KYCuBr6 (C2) by r2SCAN+U+rVV10 => energy above hull 56 meV/atom, density 3.81 g/cm³